Crystal; Case; Theory; Remark; Result
the reaction H2O2* → OOH* + H* on Ir(111) precovered with 1.9 hfac per nm²; 1.61 nm² cell, hfac: hexafluoroacetylacetonate; RPBE//rev-vdW-DF2; "the barrier may be far too high, as the path may not begin at the reactant's lowest pose; only an estimate, as no saddle converged; a reactant or product has no intact minimum; the clean surface's cell may differ in width; further bonds break past the saddle"; transition-state energy relative to that on the clean surface, both referenced to the gas phase 0.26 eV
Al2O3-covered Al0.25Ga0.75N(0001); "Al atom (bonded to 4 O at 1.74 to 1.85 Å; 3.3 Å from the defect's centre; 4.8 Å into the amorphous Al2O3 from the interface at the Ga face (0001) of Al0.25Ga0.75N) at interstitial H (charge +1; 4.9 Å into the amorphous Al2O3 from the interface at the N face (000-1) of Al0.25Ga0.75N) in a stack"; PBEsol ΔSCF on HSE06 geometries; "atoms' shifts narrowly missed their lab check; one small model of the interface; the glass has partly ordered; the frozen core made Al's shifts 12% off in test molecules"; "Al 2p core-level shift relative to the same atom in the defect-free structure 0.36 eV; Al 2p initial-state shift referenced to the same atom without the defect 0.36 eV; ΔE_B^final(Al 2p), screening term only, vs. the same atom without the defect 0.00 eV"